[GGA-PBEsol] BaEuCu₂Se₂F₂ [P4mm], +2% (001) biaxial strain, out-of-plane dimension fixed: total magnetic moment per atom = 0.87 μB per atom